Simulation summary

| Crystal | Symmetry | Method | ΔE(VB1–VB2) [eV] |
|---|---|---|---|
| In4IBrCl2 | #10 | r²SCAN+rVV10 | 0.13 |